Calculated properties

compound  space group  system  theory  remark  result
amorphous InGaZnO_x (In/Ga/Zn molar ratio 3/2/1)  -  O atom (bonded to 2 In and 1 Ga; 2.35 Å from the defect) at an O vacancy holding one H (charge -1; as H on metal; the missing O was bonded to 1 In and 2 Ga; nearest metals Ga at 1.8 Å, In at 2.4 Å, Ga at 2.8 Å, In at 3.4 Å and Ga at 3.5 Å)  LAK on r2SCAN geometries  such values missed their lab check; a learned potential made the glass; it may ionize in a larger cell; metals trap two of the electrons, and in HSE06 such forms are almost never as stable as charge +1  quadrupole coupling C_Q of ¹⁷O 5.53 MHz
W2C  P-31m  interstitial N, most stable site, N taken from NH3 with release of H2  r2SCAN+rVV10 on rescaled r2SCAN geometries  not checked against measurements; the lowest interstitial has a host atom off its site, which may take a high barrier to reach; in the undisturbed crystal it would dissolve less, bind to vacancies more strongly and perhaps move faster  solution energy (without zero-point energy) 1.79 eV; solution energy (with zero-point energy from r2SCAN) 1.37 eV
cassiterite (tin dioxide)  -  complex formed by gallium substituting for tin and fluorine substituting for oxygen (Ga_Sn–F_O), charge +1, spin 1/2, about Cs symmetry, nucleus: Ga with 5 O at 1.89 to 2.18 Å, part of the defect, 2.18 Å from the atom with the most spin  HSE06 hybrid DFT  the isotropic part lacks core polarization  isotropic ⁶⁹Ga hyperfine coupling a -33.6 MHz; axial ⁶⁹Ga hyperfine coupling b (A∥ = a + 2b) -0.93 MHz
ceria (ceric oxide)  Fm-3m  ruthenium on the cerium site  DD-RSH-CAM  not converged with the cell's size; less sure for a partly filled d or f shell; r2SCAN misplaces the host's 4f levels; a charge may not be stable  transition level above valence band (-2/-3) 3.69 eV; transition level below conduction band (-2/-3) 1.45 eV
tetragonal tantalum  P4₂/mnm, #136  Heᵢ diffusion, slowest diffusion direction, almost isotropic  PBEsol + harmonic transition-state theory on rescaled r2SCAN geometries and vibrations  not checked against measurements  log10 of the diffusivity in m²/s (100 °C) -13.2; log10 of the diffusivity in m²/s (400 °C) -10.0; log10 of the diffusivity in m²/s (800 °C) -8.7; activation energy of diffusion (Arrhenius slope at 400 °C) 0.52 eV; log10 of the diffusion prefactor D0 in m²/s (400 °C) -6.1
amorphous indium gallium oxide with an atomic In:Ga ratio of 1:2  -  O atom (of a hydroxyl; neighbours In at 2.16 Å (which has 6 O), In at 2.20 Å (5 O), Ga at 2.26 Å (6 O); H at 0.989 Å; 0.99 Å from the defect) at interstitial H (charge +1; as a hydroxyl; nearest metals Ga at 2.3 Å, In at 2.5 Å, In at 2.5 Å, Ga at 2.7 Å and Ga at 2.9 Å)  r2SCAN with a full core hole  such values missed their lab check; a learned potential made the glass  shift of the onset of the O K-edge absorption (relative to the same atom without the defect) 1.46 eV; shift of the centroid of the O K-edge absorption (relative to the same atom without the defect) 0.71 eV
reaction AlH3(N(CH3)3)* → AlH2(N(CH3)3)* + H* on Al-terminated θ-CuAl2(001) precovered with 2.2 hfac per nm²  -  1.83 nm² cell, hfac: hexafluoroacetylacetonate  harmonic transition-state theory on rev-vdW-DF2  this method missed its lab check on clean surfaces' barriers; the layer has a lower arrangement that the search missed; counts from the reactant's rearranged layer; the top may be too high, as its layer is in a higher form than the reactant's; the search may have missed a lower arrangement of the layer; may be too fast, as any rise to the separated fragments isn't counted  log10 of the reaction probability per collision from the gas (300 °C, if the layer doesn't block it) 0.0
gas-phase dissociation Si(OMe)3(Me-amd)⁺ → Si(OMe)2(Me-amd) + OCH3⁺ (rearranged)  -  Me-amd: N,N'-dimethylacetamidinato  ωB97M-V//ωB97X-D3(BJ)  not checked against measurements  dissociation energy at 0 K 4.33 eV
amorphous In-Zn oxide (In:Zn = 1:5)  -  Zn atom (bonded to 4 O; 3.53 Å from the defect) at interstitial H (charge -1; as H on metal; nearest metals In at 1.8 Å, Zn at 2.7 Å, In at 2.8 Å, Zn at 2.9 Å and Zn at 2.9 Å)  r2SCAN meta-GGA  not checked against measurements; a learned potential made the glass; usually not the lowest form at this charge; includes a lasting rearrangement of the glass; without the cell's charged background, about 0.2 eV higher per unit of positive charge; with the core hole its sign may differ  initial-state Zn 1s binding-energy shift (relative to its element's mean in the defect-free film) -0.17 eV; initial-state Zn 1s binding-energy shift (relative to the same atom without the defect) 0.04 eV
low-density a-InGaZnO₄ model with ρ = 4.75 g·cm⁻³  -  O atom (of a hydroxyl; neighbours Ga at 2.05 Å (which has 5 O), Zn at 2.15 Å (4 O), In at 2.33 Å (5 O); H at 0.972 Å; 0.97 Å from the defect) at interstitial H (charge +1; as a hydroxyl; nearest metals Ga at 2.4 Å, Zn at 2.6 Å, In at 2.7 Å, Ga at 3.2 Å and Zn at 3.3 Å), 1 eV broadening, energies calibrated against the measured ZnO peak  r2SCAN with half a core hole  not checked against measurements; a learned potential made the glass; includes a lasting rearrangement of the glass  peak cross-section of the O K-edge absorption (1st of 3 peaks) 1.59 Mb; peak cross-section of the O K-edge absorption (2nd of 3 peaks) 1.31 Mb; peak cross-section of the O K-edge absorption (3rd of 3 peaks) 0.58 Mb
amorphous In-Ga oxide (In:Ga = 1:5)  -  O atom (bonded to 1 In and 2 Ga; to 2 In and 2 Ga without the defect; 3.80 Å from the defect) at an O vacancy (charge +2; the missing O was bonded to 1 In and 2 Ga; nearest metals Ga at 2.1 Å, Ga at 2.4 Å, In at 2.5 Å, Ga at 3.6 Å and Ga at 3.6 Å)  HSE06 on r2SCAN geometries  such values missed their lab check; a learned potential made the glass; includes a lasting rearrangement of the glass; the sign means little, as η is near 1  quadrupole coupling C_Q of ¹⁷O -4.02 MHz
in-diffusion of O at Ni-terminated δ-Ni₂Si(100)  -  axis order b < a < c, weakest-bound atom of the adsorbed O layer, 9.6 nm⁻² or 5 per cell, with the others on the surface, most stable surface site to most stable site (depth ≤ 2.15 Å)  RPBE + harmonic transition-state theory on rescaled rev-vdW-DF2 geometries and vibrations  not checked against measurements; metastable, as a structure with another adatom moved lies lower; magnetic, but relaxed without spin; the highest saddle may be that of a move along the surface; the saddle leads to a state with another adatom moved  log10 of the rate constant in s⁻¹ (200 °C) 4.0; log10 of the rate constant in s⁻¹ (300 °C) 5.6; log10 of the rate constant in s⁻¹ (400 °C) 6.8
the reaction AlH3(N(CH3)3)* → AlH3* + N(CH3)3* on Al/Ni-terminated NiAl(110) precovered with 1.2 iPr-dad per nm²  -  1.64 nm² cell, iPr-dad: 1,4-diisopropyl-1,4-diazabutadiene  harmonic transition-state theory on RPBE//rev-vdW-DF2  the barrier may be too high, as the path starts above the reactants' lowest state; may be too fast, as any rise to the separated fragments isn't counted  log10 of the forward rate constant in s⁻¹ (200 °C) 6.7; log10 of the forward rate constant in s⁻¹ (300 °C) 8.0; log10 of the forward rate constant in s⁻¹ (400 °C) 9.0; log10 of the reaction probability per collision from the gas (300 °C, if the layer doesn't block it) -9.3
Co_i in amorphous La₂Hf₂O₇  -  E_F = E_g/2 above the VBM  r2SCAN meta-GGA  not checked against measurements; a learned potential made the glass  most stable charge state 2 e
clean (-111) face of m-HfO₂  -  reaction AlMe2* → AlMe* + Me* (further dissociation; following AlMe3 → AlMe2* + Me*; the grafted Al is bonded to two O of the surface), computational cell spanning 1.31 nm^2  RPBE//r2SCAN+rVV10  not checked against measurements  activation barrier 1.05 eV; reverse barrier 0.02 eV
GaAlAs₂:Cd (P-4m2, 12.5% of Al sites, [Cd] = 1.4×10²¹ cm⁻³)  -  ordered alloy phase, periodic dopants in the neutral charge state, undoped r2SCAN lattice vectors, spin-orbit effects omitted  TASK on r2SCAN geometries  not checked against measurements  shift on doping of the lowest level into which the valence band edge splits -0.734 eV; spectral weight of the lowest level into which the valence band edge splits 10 %; shift on doping of the second-lowest level into which the valence band edge splits 0.216 eV; spectral weight of the second-lowest level into which the valence band edge splits 86 %